DFT results

BiRuSe (No. 14); r²SCAN; incompressibility 118 GPa
Ce3V2N6 (No. 139); r²SCAN; incompressibility 174 GPa
UCr2B6 (Immm); r²SCAN; mass density 8.35 g/cm³; energy relative to competing phases -57 meV per atom; cohesive energy 6.07 eV per atom; DOS at the Fermi level 0.37 per eV per atom
LiAuO2 (No. 131); r²SCAN; magnetic moment 0.00 μB/atom
NaMnO2 (P21/c); r²SCAN; magnetic moment 0.00 μB/atom
Gd2MgGe2 (No. 127), element: H; r²SCAN; mean binding energy of hydrogen atoms occupying interstitial voids 0.50 eV per atom; volumetric strain ΔV/V0 due to filling with H -1.2 %; number of H atoms inserted per formula unit 0.5; decomposition energy after filling with hydrogen (negative if stable) -15 meV per atom; abs(ΔV)/number of H atoms inserted 2.7 Å^3
Hg2GeO4 (No. 70); r2SCAN+rVV10; formation energy per atom -1.05 eV per atom
Li6Mn3O2F8 (P-4m2); r2SCAN+U; formation energy per atom -2.82 eV per atom
ThCoAl2Si (No. 107); r²SCAN; volume 17.7 Å3/atom
NaMn2O4 (Pnma); r²SCAN; largest atom-resolved magnetic moment 3.15 μB; spontaneous magnetization 0.00 T; lowest energy among non-FM spin configurations, referenced to FM -20 meV per magnetic atom
antiperovskite Ni3CuN; r²SCAN; largest atom-resolved magnetic moment 0.31 μB; spontaneous magnetization 0.23 T; modulus of the electron spin polarization P(EF) 43 %; lowest energy among non-FM spin configurations, referenced to FM 9 meV per magnetic atom
Cu8B24S13 (P1); r2SCANh; magnetic moment 0.00 μB/atom
Ni2CoSe3 (P63/mcm); r²SCAN; magnetic moment 0.11 μB/atom
Li4In (No. 166); the RPA on formation and cohesion (on PBEsol's orbitals); RPA cohesive energy 1.86 eV per atom
Ba3In2Sn2 (No. 71); r²SCAN; mass density 5.42 g/cm³; energy relative to competing phases 18 meV per atom; cohesive energy 3.24 eV per atom; DOS at the Fermi level 0.35 per eV per atom
LiLuO2 (No. 166); r²SCAN; energy relative to competing phases 76 meV per atom
NaCoS2 (P-3m1); r²SCAN; magnetic moment 0.00 μB/atom
RbAuSeS (Cmmm); r2SCAN+rVV10; calculated smallest direct gap 1.50 eV
CsNaTiO3 (No. 63); HSE; formation energy per atom -2.49 eV per atom
KTcO(PO4) (No. 15); r²SCAN; magnetic moment 0.38 μB/atom
PaF5 (No. 87); r2SCAN+rVV10; volume 15.0 Å3/atom
ScMo2Al4 (I4/mmm); r²SCAN; mass density 4.96 g/cm³; energy relative to competing phases 7 meV per atom; cohesive energy 4.64 eV per atom; DOS at the Fermi level 0.44 per eV per atom
SrLuCuTe3 (Cmcm); HSE; volume 29.3 Å3/atom
BaMg3Pt2 (No. 191); r²SCAN; magnetic moment 0.00 μB/atom
Li4SrN2 (No. 141); HSE; magnetic moment 0.00 μB/atom
CaTaO2N (No. 33); r2SCAN+rVV10; mass density 7.30 g/cm³; energy relative to competing phases -3 meV per atom; cohesive energy 6.94 eV per atom
Heusler Fe2MnSi, double counting: fixed, kelvin: 600; PBEsol+DMFT at 600 K with a fixed double counting; minimum of the magnetic-ion character at the VBM and at the CBM (DMFT, 0 if gapless or if the gap is set by a wide band) 0.0 %
CsCuMo2O8 (No. 164); r²SCAN; formation energy per atom -1.81 eV per atom
UZrN2 (No. 166); r²SCAN; magnetic moment 0.53 μB/atom
YHf9Re3Os (No. 194); r²SCAN; calculated band gap 0.00 eV
Ti3SnN (Pm-3m); GGA-PBE; largest atom-resolved magnetic moment 0.37 μB; spontaneous magnetization 0.29 T; modulus of the electron spin polarization P(EF) 46 %; lowest energy among non-FM spin configurations, referenced to FM 9 meV per magnetic atom
Li2CeAs2 (No. 164); r²SCAN; volume 21.5 Å3/atom